{"compound": "gaseous WO2(NEt2)2⁺", "system": "doublet, cation of: bis(diethylamido)dioxotungsten", "method": "ωB97X-D3(BJ)", "centre-to-ligand W–O distance [Å]": 1.701, "smallest tungsten–nitrogen internuclear separation (central atom to ligand) [Å]": 1.909, "longest center-to-ligand W–N distance [Å]": 2.100, "N–W–N angle [°]": 109, "smallest angle between W–N and W–O bonds at the same W atom [°]": 104, "maximum N-W-O angle [°]": 112}